DFT results

When Pb3C2Ge (P3m1) is calculated with DFT-LDA, the density is 9.287 g cm⁻³, the average nearest-neighbour interatomic distance is 2.406 Å, the lattice parameter a is 3.664 Å, the cell parameter along the c axis is 22.10 Å and the average first-shell bond length around the Pb site is 2.411 Å.